formula; system; theory; remark; E_TS relative to the separated reactants [eV]; activation barrier relative to the adsorbed state [eV]; ΔE_TS, inhibited minus uninhibited surface, each at its best site [eV]
clean (0001) surface of ruthenium; "reaction Ru(EtCp)2 → C14H17Ru* + H* (by C-H scission; Ru(EtCp)2 = bis(ethylcyclopentadienyl)ruthenium) at a full inhibitor layer of butylamine (bound by BuNH2 → C4H10N* + ½ H2; 2.5 per nm²), 1.57 nm² cell"; rev-vdW-DF2//r2SCAN+rVV10; "not checked against measurements; an unconfirmed saddle"; 0.43; 1.19; 2.27